First-principles data

Q: What does HSE give for ZnZrF6 [R-3]?
A: The theoretical Eg (direct) is 8.857 eV.